Cs4RuO4 (010) surface (C2/m), film thickness 9.9 Å by HSE06 -> calculated bandgap 1.55 eV
Ba2CoZnN (P4/mmm), Ga substituting for Co, 1 in 6 by HSE06 -> substitution energy -0.39 eV